| Compound | Case | Method | Result |
|---|---|---|---|
| transition state of the gas-phase protolysis Ru(C2H5)Cp(CO)2 + CH3OH → Ru(CH3O)Cp(CO)2 + C2H6 | step 1 of the 2-step singlet mechanism | ωB97X-D3(BJ) | abs(ν_imag) 1384 cm^-1; additional inter-reactant C–O bond distance 1.60 angstrom; bond order (Mayer) of the additional C···O bonding interaction between the reactants 0.51; Hirshfeld fragment charge (first reactant) -0.12 e |
| transition state for protolytic elimination of HCl from SnCl₄ + (CH₃)₂NNH₂ to form Sn(CH₃N(CH₃)NH)Cl₃ in the gas phase | singlet-state reaction | ωB97X-D3(BJ) | abs(ν_imag) 498 cm^-1; Hirshfeld fragment charge (first reactant) -0.17 e |
| the transition state of the gas-phase oxidative addition Ru(CH2CHCH2)2 + NH3 → RuH(CH2CHCH2)2(NH2) | singlet path | ωB97X-D3(BJ) | abs(ν_imag) 1051 cm^-1; Hirshfeld fragment charge (first reactant) 0.08 e |
| the transition state of the gas-phase protolysis GeCl2(NH2)2 + NH3 → GeCl(NH2)3 + HCl | singlet path | ωB97X-D3(BJ) | abs(ν_imag) 360 cm^-1; Hirshfeld fragment charge (first reactant) -0.16 e |
| transition state for the gas-phase protolysis reaction PtClI(CO)₂ + HI → PtI₂(CO)₂ + HCl | singlet-state reaction | ωB97X-D3(BJ) | abs(ν_imag) 696 cm^-1; Hirshfeld fragment charge (first reactant) 0.18 e |
| transition state of the gas-phase ligand exchange Rh(acac)(cod) + SiCl4 → Rh(cod)Cl + SiCl3OC(CH3)(CHC(CH3)(O)) | singlet path, step 2 of 2; acac: acetylacetonate, cod: 1,5-cyclooctadiene | ωB97X-D3(BJ) | abs(ν_imag) 75 cm^-1; Hirshfeld fragment charge (first reactant) 0.27 e |
| transition state of the gas-phase oxidative addition Rh(EtCp)(CO) + CH4 → RhH(EtCp)(CH3)(CO) | step 2 of the 2-step singlet mechanism | ωB97X-D3(BJ) | abs(ν_imag) 848 cm^-1; Hirshfeld fragment charge (first reactant) 0.06 e |
| transition state for gas-phase ligand exchange between RhF₆ and SiH₂I₂ to give RhF₅I and SiH₂FI | quartet path, step 2 of 2 | ωB97X-D3(BJ) | abs(ν_imag) 86 cm^-1; Hirshfeld fragment charge (first reactant) -0.24 e; net spin population on the first reactant fragment 2.06 |
| the transition state of the gas-phase reaction Mo(N(CH3)2)4 + cyclo[OSiH2OSiH2] → Mo(OSiH2OSiH2N(CH3)2)(N(CH3)2)3 | singlet path, step 2 of 2; second reactant: a molecular model of a siloxane ring of two Si; surface modeled: silica | ωB97X-D3(BJ) | abs(ν_imag) 76 cm^-1; Hirshfeld fragment charge (first reactant) 0.31 e |
| transition state of the gas-phase protolysis Ir(CH2CHCHCH2)Cp + HI → Ir(CH2CHCHCH2)I + CpH | singlet-state reaction | ωB97X-D3(BJ) | abs(ν_imag) 227 cm^-1; Hirshfeld fragment charge (first reactant) 0.59 e |
| the transition state of the gas-phase protolysis ReCl5 + H2O2 → Re(OOH)Cl4 + HCl | triplet path | ωB97X-D3(BJ) | abs(ν_imag) 940 cm^-1; Hirshfeld fragment charge (first reactant) -0.03 e; net spin population on the first reactant fragment 1.98 |
| the first transition state in the aqueous cleavage of the Sn-O bond of Sn(OH)3-OSn(OH)2CH3 (a cluster model of a tin-oxo resist) by H2O2 (keeping its O-O bond) | 3 further explicit waters, etchant at 1 mol/L, a path on which the metal first binds the new group; at this point: Sn-O forms | B3LYP-D4/C-PCM | magnitude of the unstable-mode frequency 72 cm^-1 |